{"compound": "GaAl7N8", "space_group": "Cm", "system": "cobalt-for-aluminum substitution (CoAl), ordered alloy, Wyckoff position 2a, coordinated by 4 N at an average distance of 1.90 Å", "method": "r2SCAN meta-GGA", "remark": "this charge state isn't settled", "net atomic charge of Co from Bader analysis, defect charge state +1 [e]": 1.47}
{"compound": "(10-14) CoCl2 surface", "system": "top Co atom (originally bonded to 5 Cl), lateral cell area of 1.49 nm²", "method": "r2SCAN+rVV10", "Co Bader charge [e]": 1.21, "shortest Co–surface bond length [angstrom]": 2.32}
{"compound": "tetragonal zirconium oxide", "system": "cobalt interstitial defect (Co_i)", "method": "r2SCAN meta-GGA", "net atomic charge of Co from Bader analysis, defect charge state +7 [e]": 1.70, "net atomic charge of Co from Bader analysis, defect charge state +6 [e]": 1.58, "net atomic charge of Co from Bader analysis, defect charge state +5 [e]": 1.36, "net atomic charge of Co from Bader analysis, defect charge state +3 [e]": 1.35, "net atomic charge of Co from Bader analysis, defect charge state +2 [e]": 1.21, "net atomic charge of Co from Bader analysis, defect charge state +1 [e]": 0.86}
{"compound": "Co(0001) carrying one adatom", "system": "added Co atom (originally bonded to 3 Co) carrying 2 tfac (tfac = trifluoroacetylacetonate), lateral cell area of 1.31 nm²", "method": "r2SCAN+rVV10", "remark": "crowded by its periodic images", "Co Bader charge [e]": 1.01, "overall QTAIM (Bader) charge of the ligands [e]": -3.06, "distance the Co atom is displaced outwards [angstrom]": 0.20, "shortest Co–surface bond length [angstrom]": 2.35, "number of bonds still linking the Co atom to the surface": 4}